[HSE06 hybrid DFT] tetragonal Tl2BiOF5 (I4mm): lowest Γ-point phonon frequency excluding acoustic modes (imaginary reported as negative) = -44.67 1/cm
[PET-OMAD-S (machine-learned potential)] rhombohedral SrCaSbI (R3m): V/N = 35.7 Å^3/atom
[r2SCAN meta-GGA] tetragonal Cu2InGaS4 (I-4), shear strain of +1.8% between the [001] and [110] directions: computed Eg = 0.78 eV
[DFT (PBEsol)] Ta2Al3Si (Fmmm): V/N = 19.9 Å^3/atom
[r2SCAN meta-GGA] cubic AuSbSn (F-43m) (remark: doubtful): average DOS within approximately ±0.2 eV of the Fermi level = 0.329 states/eV per atom
[SevenNet-l3i5 (machine-learned potential)] triclinic Cu2ZnGeTe2Se2 (P1): ΔHf = -0.28 eV atom⁻¹
[DFT-LDA] tetragonal InTiAl2Sb4 (I-4): near-EF spin polarization = 92.40 %, largest atomic spin magnetic moment = 1.090 μB
[SevenNet-l3i5 (machine-learned potential)] Cd3Zn2Se4Te (Imm2): Voigt–Reuss–Hill shear modulus = 16.02 GPa, E_Hill = 43.03 GPa, Hill-averaged Poisson ratio = 0.343, polycrystalline longitudinal sound velocity = 3.541 km s⁻¹, isotropic aggregate VS = 1.731 km s⁻¹, θD from elastic constants = 189.9 K
[r2SCAN meta-GGA] Li2NiO2 (R-3m): net magnetic moment μ = 0.40 Bohr magnetons per atom
[HSEsol] monoclinic Hf3ZrS8 (C2/m): computed Eg (direct) = 1.198 eV
[DFT-LDA] tetragonal Rb2TeBr4I2 (I4/m): mh* (harmonic average over directions) = 1.006 m_0
[GFN1-xTB (tight binding)] orthorhombic Ti3NbC2N2 (Cmmm): Voigt–Reuss–Hill shear modulus = 140.4 GPa, E_Hill = 355.9 GPa, Hill-averaged Poisson ratio = 0.268, polycrystalline longitudinal sound velocity = 8.153 km s⁻¹, isotropic aggregate VS = 4.592 km s⁻¹, θD from elastic constants = 731.3 K